First-principles data

Within r²SCAN, CaCdAsH (R-3m, No. 166) is found to have a volume per atom of 20.1 Å3/atom. Within r²SCAN, Mg3Rh4In (R-3m, No. 166) is found to have a volume per atom of 15.2 Å3/atom. Within r²SCAN, Ra2La2MgTi3O12 (R-3m, No. 166) is found to have a volume per atom of 12.7 Å3/atom. Rb2CuRhBr6 (P-3m1, No. 164) was studied in r²SCAN+rVV10, where its volume per atom equals 28.1 Å3/atom. Within r²SCAN, ZrPd6Pt2 (P4_2/mnm, No. 136) is found to have a volume per atom of 15.5 Å3/atom. Within r²SCAN, Ca2TiO4 (Fddd) is found to have a volume per atom of 14.3 Å3/atom. Ca2Pt2Si (C2/c, No. 15) was studied in r²SCAN, where its volume per atom equals 20.6 Å3/atom. Within r²SCAN, Y3IrPt2Zn3 (P-62m, No. 189) is found to have a volume per atom of 19.4 Å3/atom. CuMgP4O12 (C2/c, No. 15) was studied in r²SCAN+U, where its volume per atom equals 11.7 Å3/atom. Within r²SCAN, ordered Hf0.5Ti0.5P (P-3m1, No. 164) is found to have a volume per atom of 16.8 Å3/atom. CsEuCr2O8 (P-3m1, No. 164) was studied in r²SCAN, where its volume per atom equals 20.2 Å3/atom. Within r²SCAN, Co2NiInN (P4/mmm, No. 123) is found to have a volume per atom of 11.2 Å3/atom.